DFT results

Task: estimate the rev-vdW-DF2 result for MoOI on Mo(110).
Answer: zero-point energy change on adsorption 0.03 eV, net Bader charge on the adsorbate -1.20 e, work function change on adsorption (one adsorbate per 1.12 nm²) -0.51 eV and highest harmonic wavenumber of the adsorbate 467 cm-1